Simulation summary

compound  space group  case  functional  remark  result  measured
TiBe6Ge2O12  P-1  -  r2SCAN, quasi-harmonic to first order  -  average linear CTE at 300 K (r2SCAN) 2.9 ppm/K; average linear thermal expansion coefficient from 300 to 1000 K calculated with r2SCAN 5.4 ppm/K; r2SCAN Grüneisen parameter γ at 300 K 0.54; thermal pressure coefficient αK_T at 300 K calculated with r²SCAN 1.39 MPa/K  -
ZrMn3Rb4O2F10  P4/mmm  -  PBEsol+U  -  low-frequency dielectric constant 27.1  -
Pd6HfSc(111) surface  Fm-3m  -  DFT (r2SCAN)  -  surface energy σ 1.84 J m⁻²  -
2H-tungsten ditelluride  -  -  r2SCAN+D4  -  bulk modulus 38 GPa  -
TiTaN3  R-3  -  DFT (r2SCAN)  -  modulus of rigidity (G) 112 GPa; E 295 GPa  -
Ca2Au5Zn5  Pmmm  (111) surface  DFT (r2SCAN)  -  surface energy σ 1.04 J m⁻²  -
ZrHfScN3  Imm2  -  DFT (r2SCAN)  -  bulk modulus 253 GPa  -
Pd3BaSb4(021) surface  Cmcm  -  DFT (r2SCAN)  -  E_vac − EF 3.77 eV  -
Zn3AlSe4  P-43m  -  DFT (r2SCAN)  -  net magnetic moment μ 0.00 μB/atom  -
AuVO3  Imma  (011) surface  DFT (r2SCAN)  perhaps lowered by a distortion  surface energy σ 0.26 J m⁻²  -
wurtzite magnesium selenide  P63mc  -  r2SCAN+rVV10  -  ρ 3.29 g/cm3; energy above the convex hull of competing phases 19 meV per atom; cohesive energy of the solid 3.71 eV atom⁻¹  MgSe (phase not stated): density = 4.21 g/cm³, cohesive energy = 662 kJ/mol (heats of formation)
Y2Zr3W3N12  I41/acd  -  a learned potential, quasi-harmonic to first order, on a structure that the potential relaxed and DFT didn't  -  αc (300 K, MLIP) 5.9 ppm/K  -